Simulation summary

| formula | space group | functional | directionally averaged hole effective mass (harmonic mean) [m₀] |
|---|---|---|---|
| Ga5BN6 | P-62m, #189 | r2SCAN+rVV10 | 1.844 |